{"formula": "diffusion of the pair of substitutional Ge and a vacancy on Al sites along the Σ3 (112)[1-10] symmetric tilt grain boundary in L12 Al3Sc", "xc": "DFT-PBEsol", "remark": "not checked against measurements", "defect segregation energy, E_seg, from the Al₃Sc bulk to the boundary (negative for attraction) [eV]": -0.81}